Simulation summary

## the reaction Ti(CH3)Cl3* → TiCl3* + CH3* on Si-terminated C54-TiSi2(111) precovered with 10.3 Cl per nm², 1.36 nm² cell
RPBE//rev-vdW-DF2 results
remark: the layer has a lower arrangement that the search missed; the surface itself rearranges; counts from the reactant's rearranged layer; may include a further rebuilding of the surface; it binds differently on the clean surface
difference in gas-referenced transition-state energy between the covered and clean surfaces (covered − clean): 1.00 eV